First-principles data

r2SCAN+rVV10 shifted to the HSE06 gap predicts that Rb₃Tl₃CaBr₈ (space group R3̄m, #166) has a direct absorption edge (α = 1 μm⁻¹) of 4.67 eV, a calculated excess of the optical onset over the energy gap of 0.30 eV, a direct absorption edge (α = 10 μm⁻¹) of 5.11 eV, an absorption coefficient at 589 nm from direct transitions of 0.00 per μm and a limiting efficiency of a 0.5-micrometre-thick solar cell based on the direct absorption spectrum of 0.0 %.
r2SCAN+rVV10 shifted to the HSE06 gap predicts that Cs₃Pr₂YSe₆ (space group C2/m, #12) (remark: 4f levels left out) has a direct absorption edge (α = 1 μm⁻¹) of 3.14 eV, a calculated excess of the optical onset over the energy gap of 0.55 eV, a direct absorption edge (α = 10 μm⁻¹) of 3.26 eV, an absorption coefficient at 589 nm from direct transitions of 0.00 per μm and a limiting efficiency of a 0.5-micrometre-thick solar cell based on the direct absorption spectrum of 2.8 %.
r2SCAN shifted to the HSE06 gap gives Zn2InAsO6 (space group C2/c) a direct absorption edge (α = 1 μm⁻¹) of 3.41 eV, a calculated excess of the optical onset over the energy gap of 0.18 eV, a direct absorption edge (α = 10 μm⁻¹) of 4.35 eV, an absorption coefficient at 589 nm from direct transitions of 0.00 per μm and a limiting efficiency of a 0.5-micrometre-thick solar cell based on the direct absorption spectrum of 1.6 %.
r2SCAN shifted to the HSE06 gap gives Sc(SeO₃)Br (space group Pnma, #62) a direct absorption edge (α = 1 μm⁻¹) of 4.84 eV, a calculated excess of the optical onset over the energy gap of 0.02 eV, a direct absorption edge (α = 10 μm⁻¹) of 5.03 eV, an absorption coefficient at 589 nm from direct transitions of 0.00 per μm and a limiting efficiency of a 0.5-micrometre-thick solar cell based on the direct absorption spectrum of 0.0 %.
r2SCAN shifted to the HSE06 gap gives BiTiNbO6 (space group P1) a direct absorption edge (α = 1 μm⁻¹) of 3.94 eV, a calculated excess of the optical onset over the energy gap of 0.21 eV, a direct absorption edge (α = 10 μm⁻¹) of 4.28 eV, an absorption coefficient at 589 nm from direct transitions of 0.00 per μm and a limiting efficiency of a 0.5-micrometre-thick solar cell based on the direct absorption spectrum of 0.1 %.
r2SCAN+rVV10 shifted to the HSE06 gap gives CsPbBiI₆ (space group P312, #149) a direct absorption edge (α = 1 μm⁻¹) of 3.43 eV, a calculated excess of the optical onset over the energy gap of 0.18 eV, a direct absorption edge (α = 10 μm⁻¹) of 3.66 eV, an absorption coefficient at 589 nm from direct transitions of 0.00 per μm and a limiting efficiency of a 0.5-micrometre-thick solar cell based on the direct absorption spectrum of 1.7 %.
r2SCAN+rVV10 shifted to the HSE06 gap gives C₂₀H₁₈ (space group C2, #5) a direct absorption edge (α = 1 μm⁻¹) of 4.06 eV, a calculated excess of the optical onset over the energy gap of 0.25 eV, a direct absorption edge (α = 10 μm⁻¹) of 4.07 eV, an absorption coefficient at 589 nm from direct transitions of 0.00 per μm and a limiting efficiency of a 0.5-micrometre-thick solar cell based on the direct absorption spectrum of 0.0 %.
r2SCAN shifted to the HSE06 gap gives strontium amide (Sr(NH₂)₂) (space group P2₁/c, #14) a direct absorption edge (α = 1 μm⁻¹) of 3.96 eV, a calculated excess of the optical onset over the energy gap of 0.19 eV, a direct absorption edge (α = 10 μm⁻¹) of 6.12 eV, an absorption coefficient at 589 nm from direct transitions of 0.00 per μm and a limiting efficiency of a 0.5-micrometre-thick solar cell based on the direct absorption spectrum of 0.0 %.
r2SCAN+rVV10 shifted to the HSE06 gap gives Ba₂HI₂F (space group P4̄m2, #115) a direct absorption edge (α = 1 μm⁻¹) of 4.70 eV, a calculated excess of the optical onset over the energy gap of 0.16 eV, a direct absorption edge (α = 10 μm⁻¹) of 5.12 eV, an absorption coefficient at 589 nm from direct transitions of 0.00 per μm and a limiting efficiency of a 0.5-micrometre-thick solar cell based on the direct absorption spectrum of 0.0 %.
r2SCAN shifted to the HSE06 gap predicts that Ag₂MgPdF₆ (space group C2/m, #12) has a direct absorption edge (α = 1 μm⁻¹) of 3.29 eV, a calculated excess of the optical onset over the energy gap of 0.07 eV, a direct absorption edge (α = 10 μm⁻¹) of 3.35 eV, an absorption coefficient at 589 nm from direct transitions of 0.00 per μm and a limiting efficiency of a 0.5-micrometre-thick solar cell based on the direct absorption spectrum of 2.2 %.
r2SCAN shifted to the HSE06 gap predicts that Ba₇H₁₂F₂ (space group P6̄, #174) has a direct absorption edge (α = 1 μm⁻¹) of 4.54 eV, a calculated excess of the optical onset over the energy gap of 0.13 eV, a direct absorption edge (α = 10 μm⁻¹) of 4.86 eV, an absorption coefficient at 589 nm from direct transitions of 0.00 per μm and a limiting efficiency of a 0.5-micrometre-thick solar cell based on the direct absorption spectrum of 0.0 %.
r2SCAN+U shifted to the HSE06 gap gives cobaltomenite (CoSeO₃·2H₂O) a direct absorption edge (α = 1 μm⁻¹) of 4.87 eV, a calculated excess of the optical onset over the energy gap of 0.05 eV, a direct absorption edge (α = 10 μm⁻¹) of 5.96 eV, an absorption coefficient at 589 nm from direct transitions of 0.00 per μm and a limiting efficiency of a 0.5-micrometre-thick solar cell based on the direct absorption spectrum of 0.0 %.
r2SCAN shifted to the HSE06 gap gives Ge3(PO4)F3 (space group R3) a direct absorption edge (α = 1 μm⁻¹) of 5.72 eV, a calculated excess of the optical onset over the energy gap of 0.14 eV, a direct absorption edge (α = 10 μm⁻¹) of 5.77 eV, an absorption coefficient at 589 nm from direct transitions of 0.00 per μm and a limiting efficiency of a 0.5-micrometre-thick solar cell based on the direct absorption spectrum of 0.0 %.
r2SCAN+rVV10 shifted to the HSE06 gap gives Rb₂SiTeSeS (space group C2/m, #12) a direct absorption edge (α = 1 μm⁻¹) of 3.43 eV, a calculated excess of the optical onset over the energy gap of 0.42 eV, a direct absorption edge (α = 10 μm⁻¹) of 3.94 eV, an absorption coefficient at 589 nm from direct transitions of 0.00 per μm and a limiting efficiency of a 0.5-micrometre-thick solar cell based on the direct absorption spectrum of 1.7 %.
r2SCAN shifted to the HSE06 gap gives Rb3Pr2PmO6 (space group C2/m) (remark: 4f levels left out) a direct absorption edge (α = 1 μm⁻¹) of 4.88 eV, a calculated excess of the optical onset over the energy gap of 0.06 eV, a direct absorption edge (α = 10 μm⁻¹) of 5.28 eV, an absorption coefficient at 589 nm from direct transitions of 0.00 per μm and a limiting efficiency of a 0.5-micrometre-thick solar cell based on the direct absorption spectrum of 0.0 %.
r2SCAN+U shifted to the HSE06 gap gives ZnNiTiO4 (space group Imma) a direct absorption edge (α = 1 μm⁻¹) of 3.60 eV, a calculated excess of the optical onset over the energy gap of 0.67 eV, a direct absorption edge (α = 10 μm⁻¹) of 3.95 eV, an absorption coefficient at 589 nm from direct transitions of 0.00 per μm and a limiting efficiency of a 0.5-micrometre-thick solar cell based on the direct absorption spectrum of 1.1 %.